amorphous oxide of In and Ga in the atomic ratio 3:1, O atom (bonded to 3 In at 2.11 to 2.22 Å), quenched sample no. 4, free of defects by r²SCAN (remark: such values missed their lab check; a learned potential made the glass) => ¹⁷O quadrupole coupling constant (C_Q) 3.85 MHz, quadrupolar asymmetry 0.33
gas-phase dissociative electron attachment e⁻ + SiF(OMe) → Si(OMe)⁻ + F by ωB97M-V//ωB97X-D3(BJ) (remark: not checked against measurements) => thermochemical threshold E_th(0 K) 6.22 eV
gas-phase dissociative ionization e⁻ + NMe2Pr → nPr⁺ (rearranged) + NMe2 + 2 e⁻, parent molecule: N,N-dimethylpropylamine by B2GP-PLYP-D3(BJ)//ωB97X-D3(BJ) (remark: this method's mean absolute error is over its lab check's limit) => thermochemical threshold E_th(0 K) 10.39 eV
Co cluster with 6 atoms on Co(0001), unreacted with the surface by RPBE (remark: the same calculation in r2SCAN+rVV10 missed its lab check; a larger cell may hold a lower, longer shape) => energy of the heaped or upright form less the flat-lying form 0.93 eV